Computed values

ordered Mg₀.₅Hg₀.₂₅Zn₀.₂₅Se (space group I4̄2m)
functional: HSE06 hybrid DFT
calculated direct gap Eg^dir: 2.13 eV
bandgap calculated with spin–orbit coupling (SOC): 2.00 eV

Ca₂Li₃N₂ (space group R3̄m)
functional: r2SCAN meta-GGA
density: 1.87 g/cm^3
E_hull (compound itself excluded from the hull): 83 meV atom⁻¹
cohesive energy: 3.22 eV/atom
DOS at the Fermi level: 0.12 per eV per atom

AgScTe2 (space group P63mc)
functional: HSE06 hybrid DFT
calculated Eg: 1.1 eV

In2AlN3 (space group Cmc21)
functional: r2SCANh, of the electrons alone, at long wavelengths
birefringence magnitude: 0.022
optical index n: 2.385

Ta₂CdO₆ (space group R3)
functional: r2SCANh
ε∞: 4.77
lowest Γ-point optical vibrational wavenumber: 63 cm^-1
frequency of the highest optical mode at the Γ point (LO–TO splitting included): 970 cm^-1

CdScTe (space group P4/nmm), start: r²SCAN
functional: G0W0@r2SCAN
G0W0 electron lifetime at 2 eV: 1.9 fs
electron inelastic mean free path λ at 2 eV in the G0W0 approximation: 0.5 nm
G0W0 hole lifetime at 2 eV: 7.2 fs
hole IMFP at 2 eV (G0W0): 3.5 nm
electron inelastic mean free path λ at 5 eV in the G0W0 approximation: 0.5 nm

K3TaNb2O6(BO3)2 (space group Cm), (111) surface
functional: r2SCAN meta-GGA
remark: may be polar
surface energy γ: 1.1 J m⁻²

SnMgCs₂Cl₆ (space group Fm3̄m), temperature: 600, bands: hse06, carriers: holes, doping: 19
functional: strained cells' levels (r2SCAN, without spin-orbit coupling)
deformation potential constant for holes: 4.1 eV

ZnNaAsS₄ (space group I4̄)
functional: r2SCAN+rVV10
heat of formation: -0.6 eV/atom

Zn₂Pt₄Ca₂Sr₃P₆ (space group P3̄m1)
functional: r2SCAN meta-GGA
heat of formation: -1.1 eV/atom

CuAsTeSe (space group Pnma), temperature: 600, bands: hse06, carriers: electrons, doping: 19
functional: r2SCAN's bands fitted to HSE06's (with spin-orbit coupling)
HSE06 band gap of the underlying bands, including spin–orbit coupling: 0.85 eV

ordered Cu₁₀Ge₁.₅Si₁.₅ (space group R3m)
functional: r2SCAN meta-GGA
density: 8.29 g/cm^3
E_hull (compound itself excluded from the hull): 67 meV atom⁻¹
cohesive energy: 3.96 eV/atom
DOS at the Fermi level: 0.19 per eV per atom

Li2CaB3 (space group Cmcm)
functional: rev-vdW-DF2
density: 1.87 g/cm^3
E_hull (compound itself excluded from the hull): 114 meV atom⁻¹
DOS at the Fermi level: 0.19 per eV per atom

InGaSe5 (space group Cc)
functional: r2SCAN meta-GGA
heat of formation: -0.5 eV/atom

NaHg3 (space group P63/mmc), spin-orbit: if heavy
functional: Eliashberg theory (on r2SCAN's linear response, with PBEsol's spin-orbit correction)
r2SCAN superconducting coherence length in the clean limit, including any spin-orbit correction: 329 nm
electron–phonon coupling constant times mean square phonon energy (r2SCAN, including any spin–orbit correction): 23 meV²

Ga₅Rh (space group I4/mcm), spin-orbit: if heavy
functional: r2SCAN meta-GGA
ω_log (r2SCAN, with any SOC correction): 10.6 meV
intrinsic London penetration depth from r²SCAN, with any correction for spin-orbit coupling: 68 nm
r2SCAN superconducting coherence length in the clean limit, including any spin-orbit correction: 53 nm
spread of the SC gap Δ(k) over the FS (r2SCAN, incl. any SOC correction): 30 %
electron–phonon coupling constant times mean square phonon energy (r2SCAN, including any spin–orbit correction): 184 meV²

Sb4AsTe4 (space group P-3m1), (01-12) surface
functional: r2SCAN+rVV10
vacuum work function: 4.5 eV

Cu₂Ge (space group P6̄2m)
functional: r2SCAN meta-GGA
density: 7.98 g/cm^3
E_hull (compound itself excluded from the hull): 197 meV atom⁻¹
cohesive energy: 3.69 eV/atom
DOS at the Fermi level: 0.33 per eV per atom

ordered CsHg₀.₇₅Zn₀.₂₅In₀.₅Ga₀.₅Te₃ (space group C2/c)
functional: r2SCAN meta-GGA
shear modulus of elasticity: 9 GPa
Young's modulus E: 23 GPa

TiTaCS2 (space group Pnma)
functional: r2SCAN meta-GGA
density: 6.24 g/cm^3
E_hull (compound itself excluded from the hull): 67 meV atom⁻¹
cohesive energy: 6.40 eV/atom
DOS at the Fermi level: 0.25 per eV per atom

TiGeWO₆ (space group P1)
functional: r2SCANh
static dielectric constant κ: 47

Sc3B3N (space group P-3m1), no spin
functional: r2SCAN meta-GGA
heat of formation: -1.2 eV/atom

Be₄BC (space group P4/mmm), spin-orbit: if heavy
functional: r2SCAN with the coupling to phonons
γ (r2SCAN, with SOC correction if any): 2.77 mJ/(mol K²)

SnHgCu₂Se₄ (space group P4̄2₁m)
functional: r2SCAN+rVV10
net spin moment: 0.0 μ_B/atom